| Crystal | System | Method | Remark | Initial-state adsorption energy E_ads (negative values indicate binding) [eV] | E(adsorbed products) − E(separated reactants) [eV] | Reaction energy with the surface in its lowest-energy configuration found, separated reactants to separated products [eV] |
|---|---|---|---|---|---|---|
| α-AlF3(11-20) | ligand transfer F* + Hacac → acac* + HF, which hands acac to a top Al atom (originally bonded to 5 F), 1.39 nm² cell | RPBE//r2SCAN+rVV10 | not checked against measurements | -0.96 | -0.89 | -0.62 |